Computed values

Task: estimate the r²SCAN result for glassy As40Te29Se31 (at.%) (remark: a learned potential made the glass).
Answer: static dielectric constant 18.8